DFT results

Calculations on orthorhombic NbTi$_2$CN$_2$ [Amm2, orthorhombic] with r2SCAN+rVV10 (remark: doubtful: it includes the strain energy of another functional's geometry) yield a formation energy of -1.55 eV per atom.
With WC, we obtain for monoclinic SnSi$_2$C$_3$ [Cm, monoclinic] (remark: doubtful: it includes the strain energy of another functional's geometry) a formation energy of 0.23 eV per atom.
Calculations on rhombohedral In$_3$Ge$_2$ [R$\bar{3}$m, rhombohedral] with r2SCAN+rVV10 (remark: doubtful: it includes the strain energy of another functional's geometry) yield a formation energy of 0.28 eV per atom.
Calculations on In5P3As2 [R3m] with revPBE+D3(BJ) (remark: doubtful: it includes the strain energy of another functional's geometry) yield a formation energy of -0.10 eV per atom.
Calculations on LiAlI4 [I41md] with r²SCAN (remark: doubtful: it includes the strain energy of another functional's geometry) yield a formation energy of -1.04 eV per atom.
With LAK, we obtain for tetragonal TaSbO$_5$ [I4mm, tetragonal] (remark: doubtful: it includes the strain energy of another functional's geometry) a formation energy of -2.21 eV per atom.
With PET-OMat-S (machine-learned potential), we obtain for trigonal ordered Ta$_{0.75}$Nb$_{0.25}$Co$_2$ [P3m1, trigonal] a formation energy of -0.20 eV per atom.
Calculations on orthorhombic MoW$_2$TaP$_4$ [Amm2, orthorhombic] with PW91 (remark: doubtful: it includes the strain energy of another functional's geometry) yield a formation energy of -0.61 eV per atom.
Calculations on monoclinic Bi$_5$Sb$_3$S$_{12}$ [Pm, monoclinic] with r2SCAN+rVV10 (remark: doubtful: it includes the strain energy of another functional's geometry) yield a formation energy of -0.45 eV per atom.
With GGA-PBEsol, we obtain for hexagonal ordered Na$_{0.5}$Li$_{0.5}$Se [P6$_3$/mmc, hexagonal] a formation energy of -0.81 eV per atom.
Calculations on monoclinic Ti$_2$Mo$_2$Si$_3$Ge [Pm, monoclinic] with GGA-PBEsol yield a formation energy of -0.41 eV per atom.
Calculations on PtCoNi2Ge2Si2 [Pm] with LDA (remark: doubtful: it includes the strain energy of another functional's geometry) yield a formation energy of -0.50 eV per atom.
Calculations on HfZr2TiN4 [Cccm] with MS2 (remark: doubtful: it includes the strain energy of another functional's geometry) yield a formation energy of -1.81 eV per atom.
With r²SCAN, we obtain for lacunar spinel V$_4$GeS$_8$ (remark: doubtful: it includes the strain energy of another functional's geometry) a formation energy of -1.03 eV per atom.
With GGA-PBE, we obtain for orthorhombic InTe [Pnnm, orthorhombic] a formation energy of -0.27 eV per atom. Measurements on InTe (I4/mcm) find a formation enthalpy of -17.2 kcal/mol (298 K).
With GGA-PBEsol, we obtain for hexagonal InSc$_2$ [P6$_3$/mmc, hexagonal] a formation energy of -0.42 eV per atom.
Calculations on hexagonal AlBNP [P$\bar{6}$m2, hexagonal] with PBE+D3 yield a formation energy of -0.51 eV per atom.
Calculations on Mg2CdZnO4 [P4/mmm] with optB88-vdW yield a formation energy of -2.16 eV per atom.
Calculations on MnNi2GaSn [Pnma] with GGA-PBE yield a formation energy of -0.17 eV per atom.
With GGA-PBEsol, we obtain for SbFeO3 [P4mm] (remark: not the ground state) a formation energy of -1.15 eV per atom.
With PET-OMat-S (machine-learned potential), we obtain for trigonal Ga$_4$Al$_4$Sb$_5$As$_3$ [P3m1, trigonal] a formation energy of -0.21 eV per atom.
Calculations on orthorhombic Al$_4$Cu$_2$NiPt [Pmmm, orthorhombic] with r2SCAN+rVV10 (remark: doubtful: it includes the strain energy of another functional's geometry) yield a formation energy of -0.54 eV per atom.
Calculations on tetragonal MnLi$_2$F$_4$ [P4$_3$22, tetragonal] with PBE+U yield a formation energy of -3.08 eV per atom.
Calculations on trigonal ordered InAs$_{0.25}$Sb$_{0.75}$ [P3m1, trigonal] with GGA-PBE (remark: doubtful: it includes the strain energy of another functional's geometry) yield a formation energy of -0.13 eV per atom.